Computed values

Q: What does DFT (r2SCAN) give for BaZn2O3 (space group #71)?
A: The calculated least direct gap is 2.64 eV.

Task: estimate the hybrid DFT (HSE06) result for Bi5CuS8 (space group #5).
Answer: calculated least direct gap 0.79 eV and calculated band gap with spin-orbit coupling 0.29 eV